Calculations on a (001)-oriented CrIrCo2 surface in Cmcm, No. 63 (4.0 Å film) with HSE03 yield a density of states within about 0.2 eV of the Fermi level of 0.372 states/eV per atom, a spin polarisation near the Fermi level of -1.16 % and a largest spin moment on one atom of 3.047 μB.

With HISS, we obtain for a (110)-oriented PdNi2Al3 surface in P4/mmm, No. 123 (8.2 Å film) (remark: doubtful) a density of states within about 0.2 eV of the Fermi level of 0.300 states/eV per atom.

Calculations on a (11-20)-oriented CaNiO3 surface in R-3c, No. 167 (8.0 Å film) with r²SCAN+rVV10 yield a density of states within about 0.2 eV of the Fermi level of 0.493 states/eV per atom.

With TASK, we obtain for Sc5Zn4Al in P4/mmm a density of states within about 0.2 eV of the Fermi level of 0.565 states/eV per atom.

With BEEF-vdW, we obtain for a (110) film of ScAuAgGa (about 9 Å thick, with Li for the outermost Ag) (remark: doubtful: the average over energy may be far from the value at the Fermi level itself, and can even change the other way) a density of states within about 0.2 eV of the Fermi level of 0.512 states/eV per atom.

With PBEsol, we obtain for the (100) surface of MgLa2Y in I-4m2 (12.3 Å film) a density of states within about 0.2 eV of the Fermi level of 1.434 states/eV per atom.

Calculations on Ti2IrGe2 in C2/m, No. 12 with r²SCAN yield a density of states within about 0.2 eV of the Fermi level of 0.558 states/eV per atom.

Calculations on a (010)-oriented TaMo surface in C2/m, No. 12 (6.8 Å film) with HISS+SOC yield a density of states within about 0.2 eV of the Fermi level of 0.640 states/eV per atom.

Calculations on a freestanding sheet of Ti2PSe2 in R-3m, No. 166 (2 layers) with LDA yield a density of states within about 0.2 eV of the Fermi level of 0.415 states/eV per atom.

Calculations on a thin (0001)-oriented layer of Mg3La (about 8 Å thick, with Ca for the outermost La) with vdW-DF-cx (remark: doubtful) yield a density of states within about 0.2 eV of the Fermi level of 0.880 states/eV per atom.

With rMS-RPBEl, we obtain for Y2Pd2Au in P4/mbm (remark: doubtful) a density of states within about 0.2 eV of the Fermi level of 0.527 states/eV per atom.

With HSE06, we obtain for a thin (010)-oriented layer of HfCo6Zn5 (about 12 Å thick ({110} on the underlying cubic axes)) (remark: doubtful: a missing or small moment may come from starting with too little spin, or none) a density of states within about 0.2 eV of the Fermi level of 0.424 states/eV per atom.

With HSE06, we obtain for a (100)-oriented Fe4CoPt3 surface in I4/mmm, No. 139 (3.8 Å film) (remark: doubtful: the cells may be in different spin or electronic states, so their differences needn't come from the stated change) a density of states within about 0.2 eV of the Fermi level of 0.249 states/eV per atom, a spin polarisation near the Fermi level of 9.16 % and a largest spin moment on one atom of 3.577 μB.

With r²SCAN, we obtain for a (100)-oriented Ag5Al4 surface in I4/mmm, No. 139 (8.7 Å film) a density of states within about 0.2 eV of the Fermi level of 0.300 states/eV per atom.

Calculations on the (101) surface of NbNi in P4/mmm (13.2 Å film) with LDA yield a density of states within about 0.2 eV of the Fermi level of 1.095 states/eV per atom.

Calculations on a (11-20)-oriented La3Bi2Te surface in P-3m1, No. 164 (4.6 Å film) with HSE06 yield a density of states within about 0.2 eV of the Fermi level of 0.439 states/eV per atom.

With LDA, we obtain for the (110) surface of AgZn2Ga in P4/mmm (4.8 Å film) a density of states within about 0.2 eV of the Fermi level of 0.303 states/eV per atom.

Calculations on a (110)-oriented Nb5Mo4Al surface in P4/mmm, No. 123 (6.9 Å film) with HSE06 yield a density of states within about 0.2 eV of the Fermi level of 0.762 states/eV per atom.

Calculations on the (001) surface of LaRhBN in P4/nmm (22.4 Å film) with MS0 yield a density of states within about 0.2 eV of the Fermi level of 0.219 states/eV per atom.

With PBEsol, we obtain for a thin (10-10)-oriented layer of MgPd3Cu2 (about 7 Å thick ({211} on the underlying cubic axes), with Au for the outermost Cu) a density of states within about 0.2 eV of the Fermi level of 0.333 states/eV per atom.

With AM05, we obtain for the (100) surface of Ti2PdNi2 in P4/mbm (13.5 Å film) a density of states within about 0.2 eV of the Fermi level of 0.769 states/eV per atom.

Calculations on a (001)-oriented filled beta-Mn-type Mo3Pd2N surface (10.2 Å film) with r²SCAN yield a density of states within about 0.2 eV of the Fermi level of 0.601 states/eV per atom.

With HSEsol, we obtain for a (110)-oriented Ti4Co5Cu surface in P4/mmm, No. 123 (8.4 Å film) a density of states within about 0.2 eV of the Fermi level of 0.365 states/eV per atom.

With r²SCAN, we obtain for the (110) surface of TiTa4W5 in P4/mmm (6.8 Å film) a density of states within about 0.2 eV of the Fermi level of 0.965 states/eV per atom.

Calculations on a (110)-oriented YZn4Ga2 surface in Cmmm, No. 65 (3.9 Å film) with r²SCAN yield a density of states within about 0.2 eV of the Fermi level of 0.586 states/eV per atom.

With r²SCAN, we obtain for a (110)-oriented Ti4RuPd surface in P4/mmm, No. 123 (8.6 Å film) a density of states within about 0.2 eV of the Fermi level of 0.980 states/eV per atom.

With HSE12, we obtain for a (110)-oriented AuZn2Ga surface in P4/mmm, No. 123 (12.3 Å film) a density of states within about 0.2 eV of the Fermi level of 0.200 states/eV per atom.

Calculations on the (11-20) surface of Ca2Ni3CuSi2 in P3m1 (4.0 Å film) with PBEsol yield a density of states within about 0.2 eV of the Fermi level of 0.722 states/eV per atom.

With r²SCAN, we obtain for a (001)-oriented ScNiAl2 surface in Cmcm, No. 63 (16.6 Å film) a density of states within about 0.2 eV of the Fermi level of 0.474 states/eV per atom.

With r²SCAN+SOC, we obtain for a (10-10)-oriented Mg3Y3Ir2Au surface in P-62m, No. 189 (6.4 Å film) a density of states within about 0.2 eV of the Fermi level of 0.539 states/eV per atom.

Calculations on HfZrAs2S2 in Imm2, No. 44 with PBEsol yield a density of states within about 0.2 eV of the Fermi level of 0.169 states/eV per atom, a shear modulus (Hill average) of 74.74 GPa, a Young's modulus (Hill average) of 183.9 GPa, a Poisson's ratio (Hill average) of 0.230, a longitudinal speed of sound in a polycrystal of 5.420 km/s and a transverse speed of sound in a polycrystal of 3.209 km/s.

With HSE06, we obtain for a (100)-oriented V4N3 surface in I4/mmm, No. 139 (10.1 Å film) a density of states within about 0.2 eV of the Fermi level of 0.399 states/eV per atom.